crystal  space group  method  remark  result
tetragonal ScTi₂Co₃  P4/mmm, #123  r2SCAN+rVV10  -  ω_p,mid/ω_p,max (principal values) 1; total solar absorptance of a smooth, flat surface 49 %; T_vis (daylight, 10 nm thick film) 19 %; LSPR quality factor −ε′/ε″ (λ = 633 nm) 0.00; optical reflectance for 633 nm light 48 %; difference in %R between polarizations (λ = 633 nm) 0 points
hexagonal Zr₄AlC₃  P6₃/mmc, #194  r2SCAN  -  ω_p,mid/ω_p,max (principal values) 1; total solar absorptance of a smooth, flat surface 50 %; T_vis (daylight, 10 nm thick film) 28 %; LSPR quality factor −ε′/ε″ (λ = 633 nm) 0.00; optical reflectance for 633 nm light 50 %; difference in %R between polarizations (λ = 633 nm) 4 points
monoclinic Ba₄Ta₂₅O₄₀  P2/m, #10  r2SCAN  -  ω_p,mid/ω_p,max (principal values) 0.75; total solar absorptance of a smooth, flat surface 69 %; T_vis (daylight, 10 nm thick film) 44 %; LSPR quality factor −ε′/ε″ (λ = 633 nm) 0.00; optical reflectance for 633 nm light 32 %; difference in %R between polarizations (λ = 633 nm) 19 points
Co3In2S2  R-3m  r2SCAN  only rough, in a semimetal  ω_p,mid/ω_p,max (principal values) 0.94
Ni4InSb  P-6m2  r2SCAN+rVV10  -  ω_p,mid/ω_p,max (principal values) 1; total solar absorptance of a smooth, flat surface 45 %; T_vis (daylight, 200 nm thick film) 0.00 %; LSPR quality factor −ε′/ε″ (λ = 555 nm) 0.00; optical reflectance for 555 nm light 47 %; difference in %R between polarizations (λ = 555 nm) 3 points
Ti4TaC4  I4/m  r2SCAN+rVV10  -  ω_p,mid/ω_p,max (principal values) 1; total solar absorptance of a smooth, flat surface 48 %; T_vis (daylight, 10 nm thick film) 25 %; LSPR quality factor −ε′/ε″ (λ = 633 nm) 0.00; optical reflectance for 633 nm light 54 %; difference in %R between polarizations (λ = 633 nm) 8 points
Pd8Se  I4/mmm  r2SCAN  -  ω_p,mid/ω_p,max (principal values) 0.88; total solar absorptance of a smooth, flat surface 26 %; T_vis (daylight, 10 nm thick film) 23 %; LSPR quality factor −ε′/ε″ (λ = 633 nm) 0.90; optical reflectance for 633 nm light 73 %; difference in %R between polarizations (λ = 633 nm) 3 points
tetragonal Hf₃Ge  P4₂/n, #86  r2SCAN  -  ω_p,mid/ω_p,max (principal values) 0.51; total solar absorptance of a smooth, flat surface 46 %; T_vis (daylight, 10 nm thick film) 27 %; LSPR quality factor −ε′/ε″ (λ = 633 nm) 0.00; optical reflectance for 633 nm light 52 %; difference in %R between polarizations (λ = 633 nm) 1 points